At the HSE06 hybrid DFT level, Pb$_{\mathrm{Ti}}$ in cubic perovskite strontium titanate (remark: this charge state isn't settled) shows a r$_{min}$(Pb–O), charge state q = +1 of 2.08 Å, an off-centre displacement of the Pb atom at charge +1 of 0.02 Å, a r$_{min}$(Pb–O), charge state q = 0 of 2.08 Å, an off-centre displacement of the Pb atom at charge 0 of 0.00 Å, a r$_{min}$(Pb–O), charge state q = -2 of 2.27 Å and an off-centre displacement of the Pb atom at charge -2 of 0.23 Å. According to DD-RSH-CAM, Pb on Y's site in YAG (Y3Al5O12) (Ia-3d) has a r$_{min}$(Pb–O), charge state q = +1 of 2.19 Å, an off-centre displacement of the Pb atom at charge +1 of 0.00 Å, a r$_{min}$(Pb–O), charge state q = -1 of 2.47 Å and an off-centre displacement of the Pb atom at charge -1 of 0.00 Å. According to r2SCAN meta-GGA, Pb$_{\mathrm{Si}}$ in zirconium silicate (I4$_1$/amd) (remark: this charge state isn't settled) has a r$_{min}$(Pb–O), charge state q = +4 of 1.98 Å, an off-centre displacement of the Pb atom at charge +4 of 1.55 Å, a r$_{min}$(Pb–O), charge state q = +3 of 1.94 Å, an off-centre displacement of the Pb atom at charge +3 of 1.34 Å, a r$_{min}$(Pb–O), charge state q = 0 of 1.91 Å and an off-centre displacement of the Pb atom at charge 0 of 0.43 Å.